hexagonal In3Au2Ti3 in P-62m
functional: DFT-r2SCAN
L*: 78
CIELAB a*: -1
CIELAB b* (+ yellow, − blue): 4
CIELAB chroma: 4

orthorhombic Rh2CaB2 in Fddd
functional: DFT-r2SCAN
L*: 76
CIELAB a*: -4
CIELAB b* (+ yellow, − blue): 3
CIELAB chroma: 5

monoclinic AlInAu6 in C2/m
functional: DFT-r2SCAN
L*: 87
CIELAB a*: 0.00
CIELAB b* (+ yellow, − blue): 11
CIELAB chroma: 11

hexagonal Sn3Pd2NiLa3 in P-62m
functional: DFT-r2SCAN
L*: 76
CIELAB a*: 1
CIELAB b* (+ yellow, − blue): 0.00
CIELAB chroma: 1

tetragonal Pd7YGe2 in I4/mmm
functional: DFT-r2SCAN
L*: 79
CIELAB a*: -2
CIELAB b* (+ yellow, − blue): 2
CIELAB chroma: 3

Ca3LaIn4 in R-3m
functional: DFT-r2SCAN
L*: 83
CIELAB a*: 0.00
CIELAB b* (+ yellow, − blue): 0.00
CIELAB chroma: 1

orthorhombic Mn2YCP in Cmcm
functional: DFT-r2SCAN
L*: 74
CIELAB a*: 0.00
CIELAB b* (+ yellow, − blue): 4
CIELAB chroma: 4

monoclinic TiRhPdSe4 in Cm
functional: DFT-r2SCAN
L*: 74
CIELAB a*: -2
CIELAB b* (+ yellow, − blue): 7
CIELAB chroma: 7

orthorhombic Zn3Au2Sr3 in Cmcm
functional: DFT-r2SCAN
L*: 84
CIELAB a*: 2
CIELAB b* (+ yellow, − blue): 8
CIELAB chroma: 8

hexagonal Ni12Yb2P7 in P-6
functional: DFT-r2SCAN
L*: 75
CIELAB a*: 0.00
CIELAB b* (+ yellow, − blue): 9
CIELAB chroma: 9

orthorhombic PtPd5Ca6 in Cmmm
functional: DFT-r2SCAN
L*: 85
CIELAB a*: 0.00
CIELAB b* (+ yellow, − blue): 16
CIELAB chroma: 16

orthorhombic ZrHfB4 in Immm
functional: DFT-r2SCAN
L*: 77
CIELAB a*: 0.00
CIELAB b* (+ yellow, − blue): 1
CIELAB chroma: 1

tetragonal Ga2Pd4Sr in P4_2/mnm
functional: DFT-r2SCAN
L*: 81
CIELAB a*: 0.00
CIELAB b* (+ yellow, − blue): 2
CIELAB chroma: 2

tetragonal PtPd2Ti in P4/mmm
functional: DFT-r2SCAN
L*: 85
CIELAB a*: -3
CIELAB b* (+ yellow, − blue): 5
CIELAB chroma: 6

cubic Zn2NiZr in F-43m
functional: DFT-r2SCAN
L*: 72
CIELAB a*: 7
CIELAB b* (+ yellow, − blue): -1
CIELAB chroma: 7

Mg2PdZnGa in P21/m
functional: DFT-r2SCAN
L*: 82
CIELAB a*: 4
CIELAB b* (+ yellow, − blue): -2
CIELAB chroma: 5

orthorhombic Al4CuRhY2 in Amm2
functional: DFT-r2SCAN
L*: 78
CIELAB a*: -1
CIELAB b* (+ yellow, − blue): 4
CIELAB chroma: 4

orthorhombic Al3IrBa in Imma
functional: DFT-r2SCAN
L*: 75
CIELAB a*: -1
CIELAB b* (+ yellow, − blue): -2
CIELAB chroma: 2

Sr3Al2Si3 in Cmcm
functional: DFT-r2SCAN
L*: 71
CIELAB a*: -2
CIELAB b* (+ yellow, − blue): 0.00
CIELAB chroma: 2

hexagonal Pt2Si3 in P6_3/mmc
functional: DFT-r2SCAN
L*: 71
CIELAB a*: 3
CIELAB b* (+ yellow, − blue): 2
CIELAB chroma: 3

cubic Al20Cr2La in Fd-3m
functional: DFT-r2SCAN
L*: 87
CIELAB a*: 0.00
CIELAB b* (+ yellow, − blue): 5
CIELAB chroma: 5

FeNi2RhN in P4/mmm
functional: DFT-r2SCAN
L*: 77
CIELAB a*: 1
CIELAB b* (+ yellow, − blue): 4
CIELAB chroma: 4

orthorhombic V2CaB6 in Immm
functional: DFT-r2SCAN
L*: 75
CIELAB a*: 2
CIELAB b* (+ yellow, − blue): 3
CIELAB chroma: 4

Pd3InP in P1
functional: DFT-r2SCAN
L*: 77
CIELAB a*: 0.00
CIELAB b* (+ yellow, − blue): 4
CIELAB chroma: 4